Simulation summary

Compound & System & Theory & Remark & Result \\
\hline
amorphous SiO$_2$ with 4.1 OH/nm² & reaction [C4H10O2Si]H* + Ru(EtCp)2 → [C4H10O2Si]Ru(EtCp)* + EtCpH (Ru(EtCp)2 = bis(ethylcyclopentadienyl)ruthenium) at a full inhibitor layer of butyltrihydroxysilane (bound by Si(nBu)(OH)3 + H* → SiC4H11O2* + H2O; 2.8 per nm²), less one molecule per cell,, 1.45 nm² supercell, gas pressure 10 Pa & transition-state theory on HSE06-D3(BJ)//r2SCAN+rVV10 & not checked against measurements; an unconfirmed saddle; one patch of a glass that a learned potential made; the product can fall back, so it assumes a further step that takes 1 s; the separated products may be too high; the slab has a lower form; with estimated vibrations & log10 of the net rate per site in s⁻¹ at 150 °C, ignoring competing reactions -20.2; log10 of the net rate per site in s⁻¹ at 250 °C, ignoring competing reactions -16.3; log10 of the net rate per site in s⁻¹ at 350 °C, ignoring competing reactions -14.0 \\
amorphous HfO2 with 6.7 OH per nm² & reaction [C5H7O2]* + Hf(MeCp)2Me(OMe) → Me* + [C5H7O2]Hf(MeCp)2(OMe)* (Hf(MeCp)2Me(OMe) = methoxo(methyl)bis(methylcyclopentadienyl)hafnium) at a full inhibitor layer of acetylacetone (enol) (bound by Hacac + OH* → C5H7O2* + H2O; 3.3 per nm²), less one molecule per cell,, 1.19 nm² cell, gas at 10 Pa & transition-state theory on HSE06-D3(BJ)//r2SCAN+rVV10 & not checked against measurements; a product has no bond to the surface, and might desorb; one patch of a glass that a learned potential made; the product can fall back, so it assumes a further step that takes 1 s; with estimated vibrations & log10 of the net rate per site in s⁻¹ at 150 °C, ignoring competing reactions -22.9; log10 of the net rate per site in s⁻¹ at 250 °C, ignoring competing reactions -20.1; log10 of the net rate per site in s⁻¹ at 350 °C, ignoring competing reactions -19.5 \\
bare Ru(0001) & reaction [C5H9O2]* + Hf(NMe2)4 → NMe2* + [C5H9O2]Hf(NMe2)3* (Hf(NMe2)4 = tetrakis(dimethylamido)hafnium) at a full inhibitor layer of pivalic acid (bound by tBuCOOH → C5H9O2* + ½ H2; 3.8 per nm²), 1.57 nm² cell, gas at 10 Pa & transition-state theory on rev-vdW-DF2//r2SCAN+rVV10 & not checked against measurements; a chelated product may be lower; a product has no bond to the surface, and might desorb; with estimated vibrations & log10 of the net rate per site in s⁻¹ at 150 °C, ignoring competing reactions -29.4; log10 of the net rate per site in s⁻¹ at 250 °C, ignoring competing reactions -25.1; log10 of the net rate per site in s⁻¹ at 350 °C, ignoring competing reactions -22.1 \\
bare W(110) surface & reaction Mo(CO)6 → Mo(CO)5* + CO* at a full inhibitor layer of benzaldehyde (bound by benzaldehyde → C7H5O* + ½ H2; 2.0 per nm²), less one molecule per cell,, 1.48 nm² supercell, gas pressure 10 Pa & transition-state theory on r2SCAN+rVV10 & not checked against measurements; from a constrained structure, not a true saddle; with estimated vibrations & log10 of the net rate per site in s⁻¹ at 150 °C, ignoring competing reactions 4.2; log10 of the net rate per site in s⁻¹ at 250 °C, ignoring competing reactions 4.2; log10 of the net rate per site in s⁻¹ at 350 °C, ignoring competing reactions 4.1 \\
amorphous Ta$_2$O$_5$ with 4.7 OH/nm² & reaction O-H* + Mo(PhEt)2 → O-Mo(PhEt)(PhEt·H)* (Mo(PhEt)2 = bis(ethylbenzene)molybdenum), 1.27 nm² supercell, gas pressure 10 Pa & transition-state theory on optB88-vdW//r2SCAN+rVV10 & r2SCAN+rVV10 missed its lab check on sticking probabilities; a lower path may exist; crowded by its periodic images; one patch of a glass that a learned potential made; the path runs on past a lower product; the product can fall back, so it assumes a further step that takes 1 s; the slab has a lower form & log10 of the net rate per site in s⁻¹ at 150 °C, ignoring competing reactions -6.2; log10 of the net rate per site in s⁻¹ at 250 °C, ignoring competing reactions -5.7; log10 of the net rate per site in s⁻¹ at 350 °C, ignoring competing reactions -7.1; log10 of the net rate per site in s⁻¹ at 450 °C, ignoring competing reactions -8.2 \\
bare TiN(100) & reaction HfCl4 → HfCl3* + Cl* at a full inhibitor layer of ethanol (bound by EtOH → C2H5O* + ½ H2; 6.7 per nm²), less one molecule per cell,, 1.78 nm² cell, gas at 10 Pa & transition-state theory on rev-vdW-DF2//r2SCAN+rVV10 & not checked against measurements; from a constrained structure, not a true saddle; the rate leaves out the wait in a deeper state, so may be far too fast; the top may be a constrained point on the way into the layer; with estimated vibrations & log10 of the net rate per site in s⁻¹ at 150 °C, ignoring competing reactions 0.1; log10 of the net rate per site in s⁻¹ at 250 °C, ignoring competing reactions 0.0; log10 of the net rate per site in s⁻¹ at 350 °C, ignoring competing reactions -0.1 \\
amorphous WO$_3$ with an OH density of 4.1 nm⁻², as a model of native W oxide & reaction Hf(OiPr)4 → Hf(OiPr)3* + OiPr* (Hf(OiPr)4 = tetraisopropoxohafnium), 1.46 nm² supercell, gas pressure 10 Pa & transition-state theory on HSE06-D3(BJ)//r2SCAN+rVV10 & r2SCAN+rVV10 missed its lab check on sticking probabilities; one patch of a glass that a learned potential made; the product can fall back, so it assumes a further step that takes 1 s; with estimated vibrations & log10 of the net rate per site in s⁻¹ at 150 °C, ignoring competing reactions -2.6; log10 of the net rate per site in s⁻¹ at 250 °C, ignoring competing reactions -3.7; log10 of the net rate per site in s⁻¹ at 350 °C, ignoring competing reactions -6.1; log10 of the net rate per site in s⁻¹ at 450 °C, ignoring competing reactions -7.9 \\
β-Si$_3$N$_4$(0001) surface with OH and NH densities of 6.0 and 6.0 nm⁻², respectively & reaction O-H* + hexyne → O-(hexyne·H)* (hexyne = 3-hexyne), 1.50 nm² supercell, gas pressure 10 Pa & transition-state theory on ωB97M-V//r2SCAN+rVV10 & r2SCAN+rVV10 missed its lab check on sticking probabilities; the slab has a lower form & log10 of the net rate per site in s⁻¹ at 150 °C, ignoring competing reactions -16.6; log10 of the net rate per site in s⁻¹ at 250 °C, ignoring competing reactions -13.4; log10 of the net rate per site in s⁻¹ at 350 °C, ignoring competing reactions -11.3; log10 of the net rate per site in s⁻¹ at 450 °C, ignoring competing reactions -9.7 \\
amorphous Al$_2$O$_3$ with 7.2 OH/nm² & reaction O-H* + MoO2Cl2 → O-MoO2Cl* + HCl at a full inhibitor layer of (dimethylamino)trimethylsilane (bound by SiMe3(NMe2) + H* → SiC3H9* + C2H7N; 2.7 per nm²), 1.11 nm² supercell, gas pressure 10 Pa & transition-state theory on r2SCAN+rVV10 & not checked against measurements; one patch of a glass that a learned potential made; the slab has a lower form; with estimated vibrations & log10 of the net rate per site in s⁻¹ at 250 °C, ignoring competing reactions -2.6; log10 of the net rate per site in s⁻¹ at 400 °C, ignoring competing reactions -2.2; log10 of the net rate per site in s⁻¹ at 550 °C, ignoring competing reactions -1.9 \\
bare Mo(110) surface & reaction [C2H5O]* + Mo(CO)6 → [C2H5O]Mo(CO)5* + CO at a full inhibitor layer of ethanol (bound by EtOH → C2H5O* + ½ H2; 5.9 per nm²), 1.54 nm² supercell, gas pressure 10 Pa & transition-state theory on rev-vdW-DF2//r2SCAN+rVV10 & not checked against measurements; from a constrained structure, not a true saddle; the separated products may be too high; the top may be a constrained point on the way into the layer; with estimated vibrations & log10 of the net rate per site in s⁻¹ at 150 °C, ignoring competing reactions -23.7; log10 of the net rate per site in s⁻¹ at 250 °C, ignoring competing reactions -19.8; log10 of the net rate per site in s⁻¹ at 350 °C, ignoring competing reactions -17.1 \\
bare Co(0001) surface & reaction Mo(MeCp)(CO)2(NO) → C8H6MoNO3* + H* (by C-H scission; Mo(MeCp)(CO)2(NO) = dicarbonyl(methylcyclopentadienyl)(nitrosyl)molybdenum), 0.84 nm² supercell, gas pressure 10 Pa & transition-state theory on r2SCAN+rVV10 & this method missed its lab check on sticking probabilities; assumes that the H is carried off; other bonds change too; with estimated vibrations & log10 of the net rate per site in s⁻¹ at 150 °C, ignoring competing reactions -1.9; log10 of the net rate per site in s⁻¹ at 250 °C, ignoring competing reactions 1.0; log10 of the net rate per site in s⁻¹ at 350 °C, ignoring competing reactions 2.9; log10 of the net rate per site in s⁻¹ at 450 °C, ignoring competing reactions 3.9 \\
Si(100)-(2×1), with one H on each dimer atom & reaction Si-H* + HfCl4 → Si-HfCl3* + HCl, 1.18 nm² cell, gas at 10 Pa & transition-state theory on HSE06-D3(BJ)//r2SCAN+rVV10 & r2SCAN+rVV10 missed its lab check on sticking probabilities; with estimated vibrations & log10 of the net rate per site in s⁻¹ at 150 °C, ignoring competing reactions -12.3; log10 of the net rate per site in s⁻¹ at 250 °C, ignoring competing reactions -10.0; log10 of the net rate per site in s⁻¹ at 350 °C, ignoring competing reactions -8.5; log10 of the net rate per site in s⁻¹ at 450 °C, ignoring competing reactions -7.3 \\